First-principles data

When MoO₆Sr₃ (R-3, No. 148) is calculated with r2SCAN meta-GGA, the V_zz(Sr) is -3.18 ×10²¹ V/m², the asymmetry parameter of the electric field gradient at Sr is 0.65, the magnitude of the Sr quadrupole coupling constant is 23.5 MHz and the highest ν_NQR(Sr) is 3.77 MHz. When AsCaSc (I4/mmm, No. 139) is calculated with r2SCAN meta-GGA, the ε_2 at 0.5 eV excluding the intraband (Drude) term is 11, the ε_2 at 0.75 eV excluding the intraband (Drude) term is 8.6, the ε_2 at 1 eV excluding the intraband (Drude) term is 8.3, the ε_2 at 1.25 eV excluding the intraband (Drude) term is 6.3, the ε_2 at 1.5 eV excluding the intraband (Drude) term is 6.0 and the ε_2 at 2 eV excluding the intraband (Drude) term is 4.4. We ran r2SCAN meta-GGA on BaCu₂F₈ (C2, No. 5) and found that its V_zz(Ba) is 8.32 ×10²¹ V/m², its asymmetry parameter of the electric field gradient at Ba is 0.39, its magnitude of the Ba quadrupole coupling constant is 47.5 MHz and its highest ν_NQR(Ba) is 24.4 MHz. We ran r2SCAN meta-GGA on Cl₄Li₂Pt (P4/mmm, No. 123) and found that its energy above the convex hull is 149 meV per atom, its cohesion energy is 3.30 eV atom⁻¹, its density is 3.84 g/cm3 and its E_form (SOC) is -1.285 eV atom⁻¹. When Ir₂Y₅Zn (I4/mcm, No. 140) is calculated with r2SCAN meta-GGA, the Y 4d partial density of states at the Fermi level per eV per Y atom is 0.79, the Ir 5d partial density of states at the Fermi level per eV per Ir atom is 0.22 and the Zn 3d partial density of states at the Fermi level per eV per Zn atom is 0.009. When AmO₆Ra₂U (C2/m, No. 12) is calculated with r2SCAN+U, the volume is 17.7 Å^3/atom. We ran r2SCAN meta-GGA on CuScSe₃Sr (Pnma, No. 62) and found that its formation enthalpy is -1.69 eV atom⁻¹. When GePd₈Sb₂ (C2/m, No. 12) is calculated with r2SCAN meta-GGA, the ε_2 at 0.5 eV excluding the intraband (Drude) term is 69, the ε_2 at 0.75 eV excluding the intraband (Drude) term is 39, the ε_2 at 1 eV excluding the intraband (Drude) term is 30, the ε_2 at 1.25 eV excluding the intraband (Drude) term is 25, the ε_2 at 1.5 eV excluding the intraband (Drude) term is 23 and the ε_2 at 2 eV excluding the intraband (Drude) term is 16.